CaPd2GeSi in P4/nmm by DFT-PBEsol => density of states within about 0.4 eV of the Fermi level 0.503 states/eV per atom
triclinic CdMg3ZnO5 in P1, No. 1 by DFT-PBEsol => volume 13 Å³/atom
monoclinic Co4P4TeSe3 in Pc, No. 7 by GW (G₀W₀@PBEsol) => calculated band gap 1.1 eV
GeSb2Te4 (GST-124), neutral V_Ge defect in a sheet, 28-atom cell, from the pure elements by MACE-MPA-0 (machine-learned potential) => formation energy 1.0 eV
hexagonal BaNi3Ge2 in P63/mmc, No. 194, Ga_Ge defect, 1 in 12 by HSEsol => density of states within about 0.4 eV of the Fermi level 0.451 states/eV per atom
monoclinic Ga2AlAsTe3 in Cm, No. 8, (0 1 0) slab, 10.2 Å film by DFT (r2SCAN) => ionization energy 5.0 eV
orthorhombic TlGaO2 in Ima2, No. 46, (0 1 0) slab, 8.0 Å film by hybrid DFT (HSE06) => mean distance to the nearest neighbour 1.984 Å, distance between the film's outermost nuclei 6.601 Å, shortest distance between two atoms 1.744 Å
rhombohedral SrNiSi2 in R-3m, No. 166, (10-10) slab, 5.6 Å film by MACE-MPA-0 (machine-learned potential) => surface energy 1.2 J/m2
monoclinic Cd4HgS4Se in Cm, No. 8, neutral V_S defect (site 1 of 4), 30-atom cell, from the pure elements by DFT (r2SCAN) => formation energy 3.1 eV
Ti2V2GeSi in P4mm, Mo substituting for V, 1 in 8 by DFT (r2SCAN) => lattice constant c 6.996 Å, mean distance from the doped site to its 8 nearest neighbours 2.570 Å, change in volume per atom 0.673 %
LiH3O2 in C2/m, N substituting for O (3-fold site), 1 in 16 by HSE06+D3(BJ) => calculated widest gap near the Fermi level 5.066 eV, calculated gap between filled and empty levels 0.364 eV, net spin moment of the cell 1 μB, largest spin moment on one atom 0.180 μB
monoclinic InBiS2 in C2/m, No. 12, (0 1 0) slab, 9.3 Å film by DFT-PBEsol => surface energy 0.4 J/m2
KCaSbI6 in P312, (11-20) surface, 7.8 Å film by DFT-PBEsol => electron affinity 3.9 eV
triclinic RaGa2SiSe6 in P1, No. 1 by r²SCAN+rVV10 => calculated widest gap near the Fermi level 2.731 eV, calculated gap between filled and empty levels 2.731 eV
triclinic BaNi3Ga2 in P-1, No. 2, (0 0 1) slab, 13.9 Å film by HSEsol => work function 3.1 eV
trigonal BaCaAu2As2 in P-3m1, No. 164, (11-20) slab, 4.5 Å film by DFT-PBEsol => electron affinity 3.0 eV